Crystal	Symmetry	Theory	Result
VMn₃Ru₄	Pmmm	DFT (r2SCAN)	plasma frequency 4.37 eV; rms Fermi velocity 4.39 ×10⁵ m/s; resistivity times mean free path 12.4 ×10⁻¹⁶ Ω m²; lowest plasma frequency 4.02 eV; highest plasma frequency 4.71 eV; resistivity times mean free path along best axis 10.5 ×10⁻¹⁶ Ω m²
Ca₂LaFe₃O₈	Pmc2₁	r2SCAN+U	hole mass (along c) 0.53 m_e; hole mass (along b) 0.79 m_e